DFT results

TiC2O6 (C2)
functional: SevenNet-l3i5 (machine-learned potential)
bulk modulus B0: 90 GPa

CdGeAs2 (Amm2)
functional: SevenNet-l3i5 (machine-learned potential)
bulk modulus B0: 46 GPa
experiment: CdGeAs2 (I-42d): bulk modulus = 69.7 GPa

ScInAlN3 (P3m1)
functional: DFT-PBEsol
bulk modulus B0: 213 GPa

rutile TiO2 (P42/mnm)
functional: DFT (LDA)
bulk modulus B0: 246 GPa
experiment: bulk modulus = 215.5 GPa (rutile, adiabatic, ultrasonic)

WMo3Te8 (Imm2)
functional: rVV10
bulk modulus B0: 40 GPa

BaSrHf2O6 (P4/mmm)
functional: DFT-PBEsol
bulk modulus B0: 174 GPa

Co8Ge5Si3 (R3)
functional: SevenNet-0 (machine-learned potential)
bulk modulus B0: 166 GPa

Li2NaAs (Fm-3m)
functional: DFT (LDA)
bulk modulus B0: 40 GPa

W3Ta3PtAg (Pmmm)
functional: DFT-PBEsol
bulk modulus B0: 256 GPa

Ga4As3P (P-43m)
functional: PBE+D3(BJ)
bulk modulus B0: 71 GPa

NbSi4C5 (P3m1)
functional: PET-OMat-S (machine-learned potential)
bulk modulus B0: 198 GPa

Al2SbBi (Pm), Pm order with 44% unlike pairs
functional: PET-OMat-S (machine-learned potential)
bulk modulus B0: 44 GPa

TaNbSe8 (P422)
functional: PET-OMat-S (machine-learned potential)
bulk modulus B0: 51 GPa

CdO (P4_2/mnm)
functional: DFT-PBEsol
bulk modulus B0: 95 GPa
experiment: CdO (Fm-3m): bulk modulus = 140 GPa

Ga4P2AsSb (P-42m), on the lattice of In4P2AsSb
functional: DFT-PBE
bulk modulus B0: 17 GPa

Nb (Im-3m)
functional: rev-vdW-DF2
bulk modulus B0: 174 GPa
experiment: bulk modulus = 170.2 GPa (bcc)